compound; system; theory; N–Si bond length at the defect [Å]; total spin moment m_spin [μB]
corundum (alumina); complex of N incorporated on the O sublattice and Si incorporated on the Al sublattice, charge -2, C1 symmetry; DFT (r2SCAN); 1.688; 0